Simulation summary

DFT-r2SCAN predicts that Ni$_{2}$Si$_{2}$Th in I4/mmm has a shear elastic modulus of 82.0 GPa, a modulus of elasticity of 210 GPa, a Poisson's ratio of 0.28, a ρ of 8.54 g/cm³, a bulk modulus (K) of 160 GPa and a universal anisotropy index A^U of 0.05. Measurements on it find a density of 8.49 g/cm³ (ThCr2Si2 type, X-ray density, X-ray diffraction).